Within ωB97M-V//ωB97X-D3(BJ), gaseous MoF5Cl (name: chloropentafluoromolybdenum) is found to have a Cl 3p share of the orbital emptied by vertical ionization of 85 %, a F 2p share of the orbital emptied by vertical ionization of 11 % and a root-mean-square radius of the orbital emptied by vertical ionization of 1.4 Å.
Within ωB97M-V//ωB97X-D3(BJ), gaseous GaCl3(thf) (name: trichloro(tetrahydrofuran)gallium) is found to have a Cl 3p share of the orbital emptied by vertical ionization of 100 % and a root-mean-square radius of the orbital emptied by vertical ionization of 2.4 Å.